Computed values

- pseudobrookite Fe2TiO5, start: r²SCAN: DFT (r²SCAN) E_g (r2SCAN starting point of G0W0) 1.71 eV
- Be3N2 (space group Ia-3): derived from DFT (r²SCAN) E_g (r2SCAN starting point of G0W0) 3.99 eV